| Formula | Symmetry | Functional | Result |
|---|---|---|---|
| spinel ZnMn₂O₄ | - | r2SCAN | mean spins with what they induce (Mn) 3.93 μB |
| Cs₄CaMn₃F₁₂ | Im3̄m | r²SCAN+U | mean spins with what they induce (Mn) 5 μB |
| KTlCo₂Cl₆ | C2/c | r²SCAN+U+rVV10 | mean spins with what they induce (Co) 3 μB |
| K₂ReBr₄Cl₂ | C2/m | r²SCAN+rVV10 | mean spins with what they induce (Re) 3 μB |